Task: estimate the the study of doping limits (r2SCAN+rVV10, against HSE06's band edges) result for ordered Au3Sn3.5Si1.5P6 in R3, rhombohedral.
Answer: p-type doping limit above the valence-band top -0.25 eV and n-type doping limit below the conduction-band bottom 0.19 eV

Task: estimate the the study of doping limits (r2SCAN+rVV10, against HSE06's band edges) result for InGeS in P-3m1, trigonal.
Answer: p-type doping limit above the valence-band top -0.36 eV and n-type doping limit below the conduction-band bottom -0.58 eV